First-principles data

We ran GAM on neutral Mn<sub>Zr</sub> in CuMnZrS<sub>4</sub> (Imma) (28-atom cell, from the pure elements) (remark: doubtful: it includes the strain energy of another functional's geometry) and found that its formation energy is 2.4 eV.

When Hg substituting for In (site 2 of 3) in In2PAs (I212121) (1 in 16) is calculated with PBEsol (remark: doubtful), the net spin magnetization integrated over the cell is 0.169 μB and the highest spin moment of any atom is 0.031 μB.

We ran r2SCAN on the (110) MgRh<sub>2</sub>Al surface (P4/mmm) (10.6 Å film) and found that its work function is 4.4 eV.

We ran HSE06 on neutral Ni<sub>Zr</sub> (11-fold site) in Zr<sub>2</sub>TiPd<sub>2</sub>Ni<sub>2</sub>As<sub>4</sub> (P1) (33-atom cell, from the pure elements) (remark: doubtful: it includes the strain energy of another functional's geometry) and found that its formation energy is 3.7 eV.

We ran PET-OMat-S (machine-learned potential) on Ti4Cu2AlPt3 (Amm2) and found that its G<sub>VRH</sub> is 56.23 GPa, its VRH-averaged elastic modulus E is 150.6 GPa, its highest zone-center phonon frequency of the computed cell is 290.3 cm-1, its excess enthalpy over a mechanical mixture of I4mm Ti<sub>2</sub>CuAl<sub>2</sub> and I4mm Ti<sub>2</sub>CuPt<sub>2</sub> is -55.25 meV per atom, its ν<sub>H</sub> is 0.339 and its speed of sound (longitudinal, polycrystalline) is 4.723 km/s.

We ran PBEsol on the (101) Y<sub>3</sub>ScAg<sub>2</sub> surface (P4/mmm) (10.2 Å film) and found that its surface formation energy is 1.3 J/m².

We ran PBEsol on the (10-11) HfFe<sub>6</sub>Sn<sub>6</sub> surface (P6/mmm) (12.2 Å film) (remark: not the ground state) and found that its mean nearest-neighbour distance is 2.593 angstrom, its slab thickness d between the centres of the outermost atoms is 11.22 angstrom and its min. internuclear distance is 2.409 angstrom.

When Mn<sub>Co</sub> in AuCoO<sub>2</sub> (P6<sub>3</sub>/mmc) (1 in 8) is calculated with r2SCAN, the net spin magnetization integrated over the cell is 4 μB and the highest spin moment of any atom is 3.425 μB.

We ran r2SCAN on the (110) RhAl<sub>4</sub>Ge surface (I4<sub>1</sub>/amd) (8.4 Å film) and found that its mean nearest-neighbour distance is 2.484 angstrom, its slab thickness d between the centres of the outermost atoms is 6.547 angstrom and its min. internuclear distance is 2.425 angstrom.

We ran HSE06 on La<sub>5</sub>Y<sub>3</sub>Sb<sub>8</sub> (R-3m) and found that its calculated occupied-unoccupied gap is 0.000 eV.

When the (10-10) surface of KFeMo2O8 (P-3m1) (14.8 Å film) is calculated with LDA+U, the net magnetic moment μ is 0.4 Bohr magnetons per atom.

We ran r2SCAN on MgZn<sub>3</sub>Bi<sub>2</sub>Sb<sub>2</sub>N<sub>8</sub> (P1) (remark: doubtful) and found that its directionally averaged hole effective mass (harmonic mean) is 0.954 m_e.

When Pb<sub>Mg</sub> in Ca<sub>2</sub>MgCu<sub>2</sub> (P-3m1) (1 in 6) is calculated with r2SCAN, the mean density of states in a window of roughly ±0.4 eV centred on E<sub>F</sub> is 0.619 states/eV per atom.

When Ti3Rh6Sn2Ge (Immm) is calculated with PET-OMAD-S (machine-learned potential), the volume is 15 Å³/atom.

When neutral H<sub>i</sub> in Y<sub>4</sub>ZnN<sub>3</sub> (P6<sub>3</sub>/mmc) (48-atom cell, from the pure elements) is calculated with MACE-MPA-0 (machine-learned potential), the formation energy is -0.3 eV.

When the (110) surface of MgPd5Ag4 (P4/mmm) (8.9 Å film) is calculated with r2SCAN+SOC, the mean density of states in a window of roughly ±0.2 eV centred on E<sub>F</sub> is 0.308 states/eV per atom.